1. Ga$_2$CoSe$_4$ in I$\bar{4}$: DFT (r2SCAN) hole eff. mass (ab plane) 1.5 mₑ, hole effective mass along c 1.2 mₑ
2. LiNa$_2$I$_2$Br in Cmc2$_1$: r2SCAN+rVV10 hole effective mass along c 1.6 mₑ, m$_h$* (∥ b) 1.6 mₑ, hole eff. mass (a direction) 2.5 mₑ
3. UPbNa$_2$Cl$_8$ in P2/m: r2SCAN+U [101] hole mass 0.36 mₑ, m$_h$* (∥ b) 2.6 mₑ
4. ScBi$_2$Tl$_3$S$_6$ in C2/m: r2SCAN+rVV10 hole effective mass perpendicular to the ab plane 0.41 mₑ, hole eff. mass (a direction) 0.91 mₑ, m$_h$* (∥ b) 0.95 mₑ
5. C$_9$H$_{16}$O$_5$ in P2$_1$: r2SCAN+rVV10 m$_h$* (∥ b) 6.8 mₑ
6. MoB$_2$O$_6$ in Ibam: DFT (r2SCAN) hole effective mass along c 1.4 mₑ, m$_h$* (∥ b) 3.4 mₑ, hole eff. mass (a direction) 19 mₑ
7. RhScCl$_6$ in C2: r2SCAN+rVV10 hole effective mass at 3° from the c axis 2.4 mₑ, hole effective mass at 3° from the a* axis 3.5 mₑ, m$_h$* (∥ b) 7.9 mₑ
8. C$_6$H$_6$N$_4$S$_4$ in C2/c: r2SCAN+rVV10 valence-band hole effective mass at an angle of 2° to the reciprocal axis c* 4.5 mₑ, m$_h$* (∥ b) 11 mₑ, m$_h$ at 2° to [100] 44 mₑ
9. TaNpSrO$_6$ in P$\bar{3}$1c: DFT (r2SCAN) hole eff. mass (ab plane) 33 mₑ
10. InYSrCl$_6$ in P$\bar{3}$1c: r2SCAN+rVV10 hole eff. mass (ab plane) 1.1 mₑ, hole effective mass along c 1.0 mₑ
11. GaLi$_3$K$_2$O$_4$ in P2$_1$/c: DFT (r2SCAN) hole effective mass at 5° from the c axis 1.4 mₑ, hole effective mass at 5° from the a* axis 8.2 mₑ, m$_h$* (∥ b) 13 mₑ
12. BaNb3O7N in Cm: DFT (r2SCAN) hole effective mass along c 1.4 mₑ, hole eff. mass (a direction) 18 mₑ
13. C16H18 in C2/c: r2SCAN+rVV10 m$_h$* (∥ b) 16 mₑ, hole effective mass along c 19 mₑ
14. Rh$_2$ZrHfLi$_2$Ge$_2$ in P$\bar{4}$m2: DFT (r2SCAN) hole eff. mass (ab plane) 0.94 mₑ, hole effective mass along c 1.1 mₑ
15. HgSr$_2$F$_6$ in Immm: DFT (r2SCAN) hole eff. mass (a direction) 1.8 mₑ, m$_h$* (∥ b) 5.8 mₑ
16. InTl$_2$KF$_6$ in I4/m: DFT (r2SCAN) hole eff. mass (ab plane) 3.7 mₑ, hole effective mass along c 1.8 mₑ
17. HfCaO$_3$ in P4mm: DFT (r2SCAN) hole eff. mass (ab plane) 2.4 mₑ, hole effective mass along c 1.1 mₑ
18. NbAgCs$_2$Se$_4$ in Fddd: r2SCAN+rVV10 hole eff. mass (a direction) 0.78 mₑ, m$_h$* (∥ b) 2.7 mₑ, hole effective mass along c 17 mₑ
19. ZrNa$_2$S$_3$ in C2/m: DFT (r2SCAN) hole eff. mass (a direction) 0.67 mₑ, m$_h$* (∥ b) 0.83 mₑ, hole effective mass perpendicular to the ab plane 4.7 mₑ
20. CuLi$_2$SiO$_4$ in I$\bar{4}$2m: DFT (r2SCAN) hole eff. mass (ab plane) 9.5 mₑ
21. Am$_2$FeSbO$_7$ in Imma: r2SCAN+U m$_h$* (∥ b) 1.6 mₑ, hole effective mass along c 5.6 mₑ, hole eff. mass (a direction) 10 mₑ
22. SrMgSn2Se4 in P2/m: r2SCAN+rVV10 hole effective mass at 7° from the c axis 0.22 mₑ, hole effective mass at 7° from the a* axis 0.34 mₑ, m$_h$* (∥ b) 0.37 mₑ
23. Nb$_2$CrO$_6$ in C2/c: r2SCAN+U hole effective mass perpendicular to the ab plane 24 mₑ
24. C$_{13}$H$_8$Br$_2$INO in P$\bar{1}$: r2SCAN+rVV10 hole mass 16° off [1$\bar{1}$1] 1.2 mₑ, hole mass 15° off [10$\bar{1}$] 8.5 mₑ, effective mass of holes at 10° to the b-axis 12 mₑ
25. Sc$_2$Ba$_3$F$_{12}$ in P4/mbm: DFT (r2SCAN) hole eff. mass (ab plane) 5.8 mₑ, hole effective mass along c 28 mₑ
26. InAlW2O8 in P-3m1: r2SCAN+U hole eff. mass (ab plane) 11 mₑ, hole effective mass along c 2.3 mₑ
27. Mo$_2$CaO$_4$ in Cm: r2SCAN+U m$_h$* (∥ b) 1.9 mₑ, hole eff. mass (a direction) 8.0 mₑ
28. Cu$_2$BiYO$_2$S$_2$ in P4mm: DFT (r2SCAN) hole eff. mass (ab plane) 2.1 mₑ, hole effective mass along c 3.2 mₑ
29. Cr$_2$AgTbO$_8$ in I$\bar{4}$m2: DFT (r2SCAN) hole eff. mass (ab plane) 3.7 mₑ, hole effective mass along c 4.1 mₑ
30. BaNb2Xe5F22 in Fmmm: DFT (r2SCAN) m$_h$* (∥ b) 3.0 mₑ, hole eff. mass (a direction) 3.0 mₑ
31. stannite SnMgCu$_2$Se$_4$: DFT (r2SCAN) hole eff. mass (ab plane) 0.73 mₑ, hole effective mass along c 0.87 mₑ
32. CdCsAsBr$_6$ in P312: r2SCAN+rVV10 hole eff. mass (ab plane) 12 mₑ, hole effective mass along c 12 mₑ